* YbOs<sub>2</sub>Al<sub>10</sub> (Cmcm): r²SCAN field gradient Vzz (Os) 7.10 ×10²¹ V/m², field gradient's asymmetry (Os) 0.27, quadrupole coupling size (Os) 148 MHz, highest NQR line (Os) 74.8 MHz
* Hg<sub>2</sub>TeO<sub>3</sub> (mercurous tellurite) (Pma2): r²SCAN+rVV10 field gradient Vzz (Hg) -54.8 ×10²¹ V/m², field gradient's asymmetry (Hg) 0.38, quadrupole coupling size (Hg) 513 MHz, highest NQR line (Hg) 263 MHz
* Pd3PtZn4 (Pmmm): r²SCAN field gradient Vzz (Pt) -9.35 ×10²¹ V/m², field gradient's asymmetry (Pt) 0.26
* CrPd<sub>6</sub>Au<sub>2</sub> (P4<sub>2</sub>/mnm): r²SCAN field gradient Vzz (Au) -5.24 ×10²¹ V/m², field gradient's asymmetry (Au) 0.26
* SrCu<sub>2</sub>Au<sub>4</sub> (I4/mmm): r²SCAN field gradient Vzz (Au) 18.8 ×10²¹ V/m², field gradient's asymmetry (Au) 0.54, quadrupole coupling size (Au) 249 MHz, highest NQR line (Au) 130 MHz
* Sr<sub>2</sub>PtAu (P4/mmm): r²SCAN field gradient Vzz (Pt) 0.61 ×10²¹ V/m², field gradient's asymmetry (Pt) 0.00
* FePt (Pmma): r²SCAN field gradient Vzz (Fe) -3.70 ×10²¹ V/m², field gradient's asymmetry (Fe) 0.41, field gradient Vzz (Pt) -6.65 ×10²¹ V/m², field gradient's asymmetry (Pt) 0.74
* Y<sub>7</sub>Ir<sub>2</sub>S<sub>2</sub> (Imm2): r²SCAN field gradient Vzz (Ir) -30.3 ×10²¹ V/m², field gradient's asymmetry (Ir) 0.77, quadrupole coupling size (Ir) 598 MHz, highest NQR line (Ir) 327 MHz
* Sr2IrPdIn4 (Amm2): r²SCAN field gradient Vzz (Ir) 16.2 ×10²¹ V/m², field gradient's asymmetry (Ir) 0.23, quadrupole coupling size (Ir) 320 MHz, highest NQR line (Ir) 161 MHz
* LaPtAgAl2 (P4/nmm): r²SCAN field gradient Vzz (Pt) 3.77 ×10²¹ V/m², field gradient's asymmetry (Pt) 0.00
* Ag<sub>14</sub>AuBi (Amm2): r²SCAN field gradient Vzz (Au) -6.91 ×10²¹ V/m², field gradient's asymmetry (Au) 0.24, quadrupole coupling size (Au) 91.4 MHz, highest NQR line (Au) 46.2 MHz
* SrZrPt<sub>2</sub>Zn<sub>2</sub> (P-3m1): r²SCAN field gradient Vzz (Pt) 19.8 ×10²¹ V/m², field gradient's asymmetry (Pt) 0.00